Simulation summary

Within hybrid DFT (HSE06), V_N near the interfaces of Si3N4 on polar-terminated Al0.25Ga0.75N (2.3 Å into amorphous Si3N4 from interface 2 (N face, (000-1), of Al0.25Ga0.75N), site bonded to 3 Si) (remark: one site in one model; one charge is only metastable; the glass itself may hold the carrier; the defect moves or rebonds away from this site; includes a wider rearrangement of the stack; a lower state of another sort isn't counted; not converged with the cell's size; this method missed its lab check; includes rebonding) is found to have an ET,vert(+2→+3) − EV(Al0.25Ga0.75N) of 1.44 eV and a mass-weighted distortion ΔQ (+3/+2) of 18.8 amu^½ Å.